Calculations on a (110) film of LiCl (t ≈ 12 Å, outermost Li atoms replaced with Na) with r2SCAN yield an E_vac − E_VBM of 5.4 eV. Calculations on a (100) slab of FeCa4O5 (I4/m) (thickness t = 3.7 Å) with PBEsol yield an E_vac − E_VBM of 2.8 eV. With HISS, we obtain for the (001) surface of Pb2O3 (Pnma) (8.8 Å film) an E_vac − E_VBM of 6.0 eV. With HSE12s+SOC, we obtain for the (11-20) surface of FrKCl2 (R-3m) (4.7 Å film) an E_vac − E_VBM of 6.8 eV. With HISS, we obtain for a (110) slab of CdPb4S5 (I4) (thickness t = 19.4 Å) an E_vac − E_VBM of 5.1 eV. Calculations on a (100) slab of GaAg2BS4 (I-4) (thickness t = 11.0 Å) with PBEsol yield an E_vac − E_VBM of 5.7 eV. With BEEF-vdW, we obtain for a (11-20) film of ordered InP0.75As0.25 (film thickness ~10 Å, {110}-oriented with respect to the parent cubic axes) an E_vac − E_VBM of 5.4 eV. With HSE06, we obtain for a (010) film of AlYO3 (≈11-Å-thick layer, indices in the ordered crystal's lattice basis) an E_vac − E_VBM of 7.2 eV. Calculations on the (001) surface of Sc2InN3 (Cmcm) (9.1 Å film) with PBEsol yield an E_vac − E_VBM of 4.2 eV. Calculations on a (101) slab of TaLaO4 (I4_1/a) (thickness t = 9.7 Å) with rSCAN yield an E_vac − E_VBM of 5.6 eV. With HSE03, we obtain for a sheet of SbAt3 (R-3) (1 ML) an E_vac − E_VBM of 6.1 eV. With PBEsol+D3(BJ), we obtain for a (100) slab of NaAsS2 (C2/c) (thickness t = 13.2 Å) an E_vac − E_VBM of 5.0 eV. With r2SCAN, we obtain for a (100) slab of ordered Mg0.4Cd0.6S0.6Se0.4 (Imm2) (thickness t = 6.2 Å) an E_vac − E_VBM of 5.8 eV. With HSE06, we obtain for the (11-20) surface of SnHgS2 (R-3m) (5.4 Å film) an E_vac − E_VBM of 5.6 eV. Calculations on a (110) slab of Hf3Ba2O8 (C2/m) (thickness t = 5.7 Å) with PBEsol yield an E_vac − E_VBM of 5.0 eV. Calculations on a (110) slab of AgKC2 (P4/mmm) (thickness t = 12.0 Å) with PBEsol yield an E_vac − E_VBM of 5.2 eV. With HSE06, we obtain for a (001) slab of InCa3N3 (Cmcm) (thickness t = 10.0 Å) an E_vac − E_VBM of 4.0 eV. With HSE06, we obtain for the (100) surface of AuTlS2 (P4/mbm) (3.7 Å film) an E_vac − E_VBM of 5.6 eV. With LDA, we obtain for the (010) surface of InGaAlP3 (Cc) (11.9 Å film) an E_vac − E_VBM of 5.5 eV. Calculations on a (100) slab of ordered Mg0.2Cd0.8S (I-4m2) (thickness t = 8.2 Å) with rSCAN yield an E_vac − E_VBM of 6.3 eV. With HSE06+D3, we obtain for a sheet of TiHf2S4Se2 (C2/m) (2-layer) an E_vac − E_VBM of 6.3 eV. Calculations on a (100) film of Y2Ge3N4O3 (≈8-Å-thick layer, indices in the ordered crystal's lattice basis) with HSE03 yield an E_vac − E_VBM of 5.1 eV. With r2SCAN, we obtain for a (010) slab of InYSe3 (P2_1/m) (thickness t = 6.2 Å) an E_vac − E_VBM of 5.3 eV. With WC, we obtain for a (11-20) film of SnAlBaH (≈11-Å-thick layer, indices in the ordered crystal's lattice basis) an E_vac − E_VBM of 3.6 eV. Calculations on a (11-20) slab of ordered In0.5Al0.5P0.5Sb0.5 (R3m) (thickness t = 10.5 Å) with HSEsol+SOC yield an E_vac − E_VBM of 5.0 eV. With r2SCAN+SOC, we obtain for a (100) slab of Al2InNP2 (I-4m2) (thickness t = 5.6 Å) an E_vac − E_VBM of 4.8 eV. Calculations on the (001) surface of YRuO3 (Pnma) (5.1 Å film) with HSE06 yield an E_vac − E_VBM of 5.6 eV. With r2SCAN, we obtain for a (001) slab of WLi2O4(IV) (thickness t = 12.5 Å) an E_vac − E_VBM of 7.5 eV. With LDA, we obtain for the (100) surface of Li2TlMnBr6 (P-1) (15.6 Å film) (remark: doubtful: the cells may differ in a second way, such as a distortion that only some of them made, so their differences needn't come from the stated change) an E_vac − E_VBM of 6.2 eV. Calculations on a sheet of Mo2STe3 (Pmn21) (2 layers) with r2SCAN+rVV10 (remark: doubtful) yield an E_vac − E_VBM of 4.5 eV. Calculations on a (11-20) slab of ordered Sn0.25Ge0.75 (R3m) (H-passivated thin film, t = 4.2 Å) with LDA yield an E_vac − E_VBM of 5.0 eV. With optB88-vdW, we obtain for a sheet of Hf4ZrS4Se6 (Cm) (2 layers) an E_vac − E_VBM of 6.1 eV.